Computed values

1. the reaction HCHO* → CH2* + O* on Mo(110) precovered with 3.6 PF3 per nm², 1.12 nm² cell: harmonic transition-state theory on RPBE//rev-vdW-DF2 (remark: any barrier to entering the layer is left out) log10 of the probability of reaction per impinging gas molecule at 300 °C, provided the layer does not block it 0.0